Computed values

rev-vdW-DF2 gives the reaction Ir(C2H4)2(acac)* → Ir(CH3C(O)CC(CH3)O)(C2H4)2* + H* on Ir(211) precovered with 7.7 NH per nm² (1.82 nm² cell, acac: acetylacetonate) (remark: this method missed its lab check on clean surfaces' barriers; the barrier may be far too high, as the path may not begin at the reactant's lowest pose; it binds differently on the clean surface) an energy of the transition state less that on the clean surface, both relative to the gas of 2.72 eV.

RPBE//r2SCAN+rVV10 predicts that the ligand transfer F* + SiCl(CH3)3 → Cl* + SiF(CH3)3, which hands Cl to a top Hf atom (originally bonded to 5 F and 3 O) on fluorinated monoclinic HfO2(-111), with 18.3 F per nm² (1.31 nm² cell) (remark: r2SCAN+rVV10 missed its lab check on barriers; a lower path may exist; a surface atom is also pulled from its site; the starting site has a lower form; the surface is metastable, as it has a lower form) has an activation barrier (from the adsorbed state) of 1.76 eV, a transition-state energy (relative to the separated reactants) of 2.12 eV, a reverse barrier (from the adsorbed products) of 1.60 eV and an overall barrier (largest rise from any state to a later one, desorption included) of 2.12 eV.

HSE06 on r2SCAN geometries predicts that an In atom (bonded to 6 O; to 5 O without the defect; 3.68 Å from the defect) at an O vacancy (charge +2; the missing O was bonded to 3 Ga; nearest metals Ga at 1.6 Å, Ga at 2.1 Å, Ga at 2.7 Å, Ga at 2.7 Å and In at 3.2 Å) in InGaZnO4 (amorphous, quench rate = 3 K/ps) (remark: such values missed their lab check, which had only other elements; a learned potential made the glass; includes a lasting rearrangement of the glass) has a quadrupole coupling C_Q of ¹¹⁵In of -204 MHz.

HSE06 on r2SCAN geometries gives an O atom (bonded to 3 In; 2.55 Å from the defect) at interstitial H (charge -1; as H on metal; nearest metals In at 1.9 Å, In at 2.0 Å, In at 2.9 Å, In at 3.3 Å and In at 3.4 Å) in amorphous In2O3 (remark: such values missed their lab check; a learned potential made the glass; the structure isn't a minimum in HSE06; usually not the lowest form at this charge) a quadrupole coupling C_Q of ¹⁷O of 4.73 MHz.

HSE06 hybrid DFT predicts that Pt on Si's site in 3C-SiC (F-43m) (in its lowest form at each charge) (remark: the spin is unsure; not checked against measurements) has a transition level above valence band (+1/0) of 1.22 eV, a pressure coefficient of the transition level's height above the valence band (+1/0) of 4 meV/GPa and a pressure coefficient of the transition level's depth below the conduction band (+1/0) of -7 meV/GPa.

HSE06 ΔSCF on r2SCAN+rVV10 geometries predicts that a Si atom (in C5H14OSbSiTe; bonded to 3 C and Te) of the adsorbed product of the step O-Sb(OEt)2* + Te(SiMe3)2 → O-Sb(OEt)(Te(SiMe3))* + SiMe3(OEt) (earlier: Sb(OEt)3 binds at O-H and loses OEt as EtOH) on α-cristobalite SiO2(101) with 4.9 single silanols per nm² (coverage 0.61 per nm²) (remark: its lab check passed, but had no case like this; the product may have lower forms; less sure, as electrons probably drifted into a level that the hole pulls down) has a core-level Si 2p3/2 binding energy (from the vacuum level of the adsorbate-free surface, calibrated to one measured line) of 106.02 eV and a core-level Si 2p3/2 binding-energy shift (relative to the substrate's own line) of -2.68 eV.

HSE06-D3(BJ)//r2SCAN+rVV10 predicts that the etch step (*Si)Si(OH)3 + H2O(g) + NH3(g) → *SiH + NH3(g) + Si(OH)4(g) (H2O breaking the last Si-Si back bond, with NH3 as the proton's relay; once the site has reacted with 2 H2O) on H-terminated Si(110) (one H per surface Si atom) (periodic slab with a lateral area of 1.25 nm²) (remark: r2SCAN+rVV10 missed its lab check on barriers; a higher saddle may lie on the way; the saddle covers only a later part of the step) has an activation barrier (from the start of the path) of 0.86 eV and a transition-state energy (relative to the separated reactants) of -0.89 eV.

DD-PBE0 on HSE06 geometries gives Cl_O–Zr_Al in α-Al2O3 (charge 0, spin 1, about C1 symmetry, nucleus: Cl with 3 Al at 2.11 to 2.26 Å and 1 Zr at 2.35 Å, part of the defect, 2.35 Å from the atom with the most spin) (remark: the ground state is unsure) a quadrupole coupling eQVzz/h of ³⁵Cl of 16.7 MHz and a net spin on the atom (in its Voronoi cell) of 0.125 electrons.

DD-r2SCAN + one-dimensional multiphonon theory with HSE06 coupling predicts that the Cu_Ge defect in rutile GeO2 (P4_2/mnm) (M_tot = 4 μ_B at q = +1, M_tot = 3 μ_B at q = 0) (remark: from an extrapolated curve; such values missed their lab check badly, and real capture can be far faster) has a direct multiphonon capture cross-section at 300 K (hole capture at charge 0) of 5.6e-15 cm².

a collision-limit estimate on r2SCAN-D4//PBE0-D3(BJ) predicts that the gas-phase reaction Ru(CO)4(PH3) → Ru(CO)4 + PH3 (remark: not checked against measurements) has a log10 of an upper bound on the high-pressure rate constant in s⁻¹ (200 °C) of 4.5, a log10 of an upper bound on the high-pressure rate constant in s⁻¹ (300 °C) of 6.9 and a log10 of an upper bound on the high-pressure rate constant in s⁻¹ (400 °C) of 8.5.

PBEsol ΔSCF on r2SCAN+rVV10 geometries gives a surface O atom (bonded to 3 Zr, and to Ta of the adsorbate; 0.8 Å below the adsorbate-free surface's top heavy atom) beside the adsorbed product of the step O-H* + TaCl5 → O-TaCl4* + HCl on monoclinic ZrO2(-111) hydroxylated to 4.5 bridged OH groups/nm² (0.75 nm⁻² coverage) (remark: its lab check passed, but had no case like this; the product may have lower forms) a core-level O 1s binding energy (from the vacuum level of the adsorbate-free surface, calibrated to one measured line) of 535.15 eV and a core-level O 1s binding-energy shift (relative to the substrate's own line) of 0.32 eV.

r2SCAN meta-GGA predicts that H_i–H_i in zinc-blende ZnSe (F-43m) (charge 0, D2d symmetry, local vibrational mode: the 2nd highest of 3, mainly a rattling of the whole H2 molecule, 2-fold degenerate) has an isotope shift of the harmonic wavenumber (D in place of H at both of the defect's H) of -192.7 cm-1 and a harmonic H/D wavenumber ratio (D in place of H at both of the defect's H) of 1.406.

r2SCAN+rVV10 on rescaled r2SCAN geometries predicts that the F_i defect in cubic Au (Fm-3m) (P_F2 = 1 bar, solid solution only, compounds not considered) (remark: not checked against measurements) has a log10 of the solubility in F atoms per host atom (400 °C) of -2.7 and a log10 of the solubility in F atoms per host atom (800 °C) of -3.1.

r2SCAN meta-GGA predicts that an O atom (bonded to 3 Ga; 2.58 Å from the defect) at an O vacancy holding one H (charge +1; as H on metal; the missing O was bonded to 1 In and 3 Ga; nearest metals Ga at 1.9 Å, Ga at 2.1 Å, Ga at 2.5 Å, In at 2.5 Å and Ga at 3.2 Å) in non-crystalline In–Ga–Zn oxide with [In]:[Ga]:[Zn] = 1:4:1 (remark: not checked against measurements; a learned potential made the glass; without the cell's charged background, about 0.2 eV higher per unit of positive charge; with the core hole its sign may differ) has an initial-state O 1s binding-energy shift (relative to its element's mean in the defect-free film) of 0.21 eV and an initial-state O 1s binding-energy shift (relative to the same atom without the defect) of 0.23 eV.

HSE06 hybrid DFT predicts that interstitial H near the interface of Al2SiO5 on GaN(0001) (5.0 Å into the amorphous Al2SiO5 from interface 1, the Ga face, (0001), of GaN against Al2SiO5, bonded to 1 O at charge +1, bonded to 1 Si at charge -1) (remark: one site in one model; one charge is only metastable; this method missed its lab check) has a transition level above valence band of GaN (+1/-1) of 3.26 eV, a transition level below conduction band of GaN (+1/-1) of -0.05 eV, a transition level above valence band of amorphous Al2SiO5 (+1/-1) of 4.12 eV and a transition level below conduction band of amorphous Al2SiO5 (+1/-1) of 1.60 eV.

r2SCAN+rVV10//rev-vdW-DF2 gives H2 adsorbed on Mo(110) precovered with 1.7 acac per nm² (1.75 nm² cell, acac: acetylacetonate) (remark: the same calculation in rev-vdW-DF2 missed its lab check on clean surfaces; it may split as it lands; the search may have missed a lower arrangement of the layer; the clean surface's cell may differ in width) a change in adsorption energy from the clean surface (positive if weaker) of -0.05 eV.

harmonic transition-state theory on optB88-vdW//rev-vdW-DF2 predicts that the dissociation of adsorbed RhH(CO)4 into adsorbed Rh(CO)4 and H on CO-precovered Rh(111) (7.9 CO per nm²) (simulation cell of 1.01 nm² in the surface plane) (remark: the same calculation in rev-vdW-DF2 missed its lab check on clean surfaces' barriers; only an estimate, as no saddle converged; may be too fast, as any rise to the separated fragments isn't counted) has a log10 of the reaction probability per collision from the gas (300 °C, if the layer doesn't block it) of 0.0.

HSE06 on r2SCAN geometries predicts that an In atom (bonded to 5 O and 1 H; to 6 O without the defect; 2.09 Å from the defect) at interstitial H (charge -1; as H on metal; nearest metals Ga at 1.8 Å, In at 2.1 Å, In at 2.4 Å, In at 3.3 Å and Ga at 3.5 Å) in amorphous ternary oxide containing indium and gallium in a mole ratio of 1 to 2 (remark: such values missed their lab check, which had only other elements; a learned potential made the glass; usually not the lowest form at this charge; includes a lasting rearrangement of the glass) has a quadrupole coupling C_Q of ¹¹⁵In of -244 MHz.

CCSD(T)//ωB97X-D3(BJ) gives the gas-phase dissociative electron attachment e⁻ + GaCl3(NHMe2) → GaCl2(NHMe2)⁻ + Cl (remark: not checked against measurements) a thermochemical threshold energy at 0 K of 2.36 eV.

ωB97M-V//ωB97X-D3(BJ) gives the product complex (PC) for the ligand exchange HfF4(g) + GeH4(g) → HfHF3(g) + GeH3F(g) (spin-zero state) (remark: not checked against measurements) an enthalpy at 298 K relative to the separated reactants of 93.7 kJ/mol.

r2SCAN+rVV10 gives a surface Si atom (bonded to 4 Ni and Si, and to W of the adsorbate; level with the adsorbate-free surface's top heavy atom) beside reacted WCl5 (split into Cl4W (on Ni and Si) and Cl (on Si)) on bare (010) surface of NiSi (space group Pnma, b < a and b < c) (0.89 nm⁻² coverage) (remark: the thin slab distorts; the surface is metastable, as it has a lower form; other products may be lower) a shortest bond length Si-Ni of 2.34 Å, a longest bond length Si-Ni of 2.61 Å, a bond length Si-Si of 2.46 Å and a bond length Si-W (to the adsorbate) of 2.40 Å.

B3LYP-D4/C-PCM predicts that the TS2 structure on the Si–O cleavage pathway of SiH(GeH3)2-OH (a molecular model of SiGe) reacting with HF in water (3 further explicit waters, etchant at 1 mol/L, associative path; at this point: Si-O breaks and 2 H transfers) has a Si-O distance (bond to the leaving group) of 1.893 Å and a magnitude of the imaginary frequency of 354 cm-1.

r2SCAN meta-GGA gives a C vacancy with added 4 H near the interface of nitrided SiO2 on the polar faces of 4H-SiC (d = 3.8 Å into 4H-SiC, interface 1, 4H-SiC (0001) (Si face)/nitrided SiO2) (remark: one site in one model; not checked against measurements) a passivation reaction energy (negative if exothermic) exchanging atoms with H2 molecules (Fermi level at mid-gap of 4H-SiC) of -0.50 eV.

RPBE on rescaled r2SCAN geometries gives a single F atom inserted into amorphous TaC (one cell, most stable site, distances to neighboring Ta atoms 2.20, 2.20 and 2.21 Å, without ZPE correction) (remark: not checked against measurements; a site's energy may be too low, if the glass itself settled; a most stable site has a host atom moved to another place, and a lower one may have been missed; a learned potential made the glass) a solution energy at the most stable site (per atom, from F2 gas) of -3.21 eV.

r2SCAN+rVV10 predicts that the etch step (*Ge)2GeCl2 → the surface without it + GeCl2(g) (GeCl2 leaving; once the site has reacted with 1 HCl) on Ge(100)-2×1 with the dangling bond of every dimer atom saturated by one H (periodic slab with a lateral area of 1.28 nm²) (remark: the saddle may be that of another motion) has a Ge-Ge distance at the transition state (a bond that the reaction breaks, shorter of two) of 3.39 Å and a Ge-Ge distance at the transition state (a bond that the reaction breaks, longer of two) of 4.97 Å.

r2SCAN+rVV10 gives Bi_4 cluster on Ru(0001) fully covered with H occupying the fcc hollow sites (lowest-energy isomer identified, without surface reaction) (remark: this method missed its lab check; includes the adatoms' reaction with the surface's H) a binding energy per atom against isolated adatoms (positive if bound) of -0.17 eV and an energy to detach one atom as an isolated adatom of -0.39 eV.

PBEsol on rescaled r2SCAN geometries predicts that P trapped at a vacancy of Mo in Mo3Si (Pm-3n) (P next to 6 Mo and 3 Si, including the vacancy's formation, P taken from P2 gas, removed Mo referred to the pure element) (remark: not checked against measurements) has a solution energy (without zero-point energy) of -0.04 eV and a solution energy (with zero-point energy from r2SCAN) of -0.01 eV.

rev-vdW-DF2 predicts that the reaction TiCpCl3* → Ti(cyclo[CCHCHCHCH])Cl3* + H* on Si-terminated C54-TiSi2(111) precovered with 3.3 (Cp) per nm² (simulation cell of 1.82 nm² in the surface plane) (remark: a lower path may have been missed) has a C-H distance in the transition state (breaking bond) of 1.31 Å, a magnitude of the transition state's imaginary frequency (rigid slab) of 301 cm-1, a net Bader charge on the adsorbate in the transition state of -1.10 e and a zero-point correction to the forward barrier of -0.19 eV.

HSE06 hybrid DFT predicts that the Sc_Hf defect in ordered Hf0.5Zr0.5O2 (P2_1) (alloy with ordered site occupancies) has a distance from the Sc atom to its nearest neighbour, O (charge +1) of 2.00 Å, a displacement of the Sc atom from the lattice site (charge +1) of 0.29 Å, a distance from the Sc atom to its nearest neighbour, O (charge -1) of 2.06 Å and a displacement of the Sc atom from the lattice site (charge -1) of 0.03 Å.

DD-RSH-CAM predicts that the Ru_i defect in cubic ordered Ga0.875Al0.125As (F-43m) (alloy with ordered site occupancies) has a distance from the Ru atom to its nearest neighbour, Ga (charge +2) of 2.59 Å, a distance from the Ru atom to its nearest neighbour, Al (charge +1) of 2.56 Å and a distance from the Ru atom to its nearest neighbour, Al (charge 0) of 2.52 Å.

r2SCAN meta-GGA predicts that a Zn atom (bonded to 3 O and 1 H; to 4 O without the defect; 1.83 Å from the defect) at an O vacancy holding one H (charge +1; as H on metal; the missing O was bonded to 1 Ga and 3 Zn; nearest metals Zn at 1.9 Å, Zn at 1.9 Å, Ga at 2.0 Å, Zn at 2.4 Å and Zn at 3.7 Å) in amorphous ternary oxide containing gallium and zinc in a mole ratio of 1 to 1 (remark: such values missed their lab check; a learned potential made the glass) has a quadrupole coupling C_Q of ⁶⁷Zn of 24.9 MHz and a field-gradient asymmetry η of 0.85.

r2SCAN on r2SCAN+rVV10 geometries predicts that intact adsorbed MoO2Cl2 on AlN(10-10), with one NH2 on each top Al and one H on each top N (coverage 1.08 per nm²) has a shift of the vacuum level by the adsorbate (relative to the adsorbate-free surface) of 1.98 eV.